First-principles data

fluorite-type PtAl2 | r²SCAN | lattice constant a 5.901 Å | density 8.050 g/cm³ | mean distance to the nearest neighbour 2.555 Å | shortest distance between two atoms 2.555 Å [measured: a = 5.922 Å (cubic), density 7.963 g/cm³ (X-ray)]
CoP [Pnma], Cu substituting for Co, 1 in 16 | GGA-PBEsol | lattice constant a 5.015 Å | lattice constant b 3.246 Å | lattice constant c 5.500 Å | mean distance from the doped site to its 10 nearest neighbours 2.457 Å | change in volume per atom 1.159 %